Calculated properties

bare Ru(0001) surface, reaction Ta(NMe2)5 → C10H29N5Ta* + H* (by C-H scission; Ta(NMe2)5 = pentakis(dimethylamido)tantalum) at a full inhibitor layer of bis(dimethylamino)dimethylsilane (bound by SiMe2(NMe2)2 → SiC6H17N2* + ½ H2; 1.9 per nm²), surface cell area 1.57 nm², p = 10 Pa; transition-state theory on rev-vdW-DF2//r²SCAN+rVV10 (remark: not checked against measurements; an unconfirmed saddle; the inhibitors move aside, over an unknown barrier; with estimated vibrations); activation energy of the reaction from the adsorbed state, from the local Arrhenius slope at 250 °C 1.62 eV; log10[k(250 °C)/s⁻¹] for the adsorbed precursor state reacting -6.0; lg of the reactive collision probability at the surface at 250 °C -20.9
gaseous GeH3(SMe), name: (methanethiolato)germane; PBE0-D3(BJ)//ωB97X-D3(BJ) (remark: not checked against measurements); vertical IE 8.86 eV; adiabatic ionization energy 8.60 eV
Zn-substituted wurtzite Al0.67Sc0.33N, 12.5% on cation sites, with 4.17% of N sites vacant to compensate, zero pressure, one Al26Sc16Zn6N46 SQS; DFT (LDA) (remark: not checked against measurements); lattice parameter a 3.291 Å; lattice constant c 4.867 Å
A-type La2O3, lanthanum monovacancy, charge -2, spin 1/2, about Cs symmetry, nucleus: La with 7 O at 2.31 to 2.79 Å, 2.73 Å from the atom with the most spin, mean of 2 alike; PBEsol on HSE06 geometries (remark: this charge is never the stable one; the state is in doubt); integrated spin magnetization in the atom's Voronoi volume 0.001 electrons
anatase TiO2 co-doped with 1 Pb and 2 Ta on Ti sites per 8 formula units, most stable configuration found, fully relaxed cell, P2 symmetry, ideal anatase axes with a ≤ b; DFT (LDA) (remark: the same calculation in r2SCAN+rVV10 missed its lab check; functionals disagree on how polar it is; one mode may be slightly unstable); soft-mode wavenumber along a 224 cm-1; soft-mode frequency along the b axis 224 cm-1; soft-mode frequency along the c axis 262 cm-1; soft-mode dielectric strength normalised to the sum over all polar phonons (E ∥ a) 0.15; fraction of the b-axis ionic permittivity due to the soft mode 0.15; ratio of the soft-mode dielectric strength to the ionic permittivity along c 0.24
aqueous cleavage of the Si-O bond of SiF2-O in the ring SiF2O(SiH2O)3 (a cluster model of SiO2) by F⁻, associative attack at 1 molar etchant, with 3 more water molecules included explicitly; ωB97M-V/C-PCM//B3LYP-D4 (remark: this method missed its lab check); Gibbs free energy of association of the separated reactants into the reactant complex at 25 °C 18.1 kJ/mol; ΔG(INT1, adduct) at 25 °C relative to separated reactants -17.5 kJ/mol; free energy of the second transition state (formation of the Si–O bond) relative to the isolated reactants at 25 °C -1.7 kJ/mol; Gibbs free energy of the second intermediate (adduct) relative to the separated reactants at 25 °C -8.3 kJ/mol; Gibbs free energy of TS3 (3 H transfers) relative to the separated reactants at 25 °C 37.0 kJ/mol; Gibbs energy ΔG at 25 °C of the third intermediate (an adduct) referenced to infinitely separated reactants 9.6 kJ/mol
cyclo[C(CH2CH3)CH2CH2CHCH] adsorbed on Ru/Si-terminated CsCl-type RuSi(110); rev-vdW-DF2; d(C_ads–Ru_surf), shortest 2.22 Å; length of the longest C-C bond within the adsorbed species 1.56 Å
Lu-doped polar orthorhombic HfO2 (Pca2₁) with Lu on 6.25% of cation sites and charge-compensating vacancies on 1.56% of O sites, zero pressure, single Hf30Lu2O63 SQS realization, uniform (no nucleation or domain walls) switching through the tetragonal phase; DFT-PBEsol (remark: the same calculation in r2SCAN+rVV10 missed its lab check; the tetragonal structure is distorted; real films switch at far lower fields); intrinsic coercive field from the maximum slope of the switching path, forward 17.4 MV/cm; homogeneous-switching coercive field from the path's steepest slope, backward 13.4 MV/cm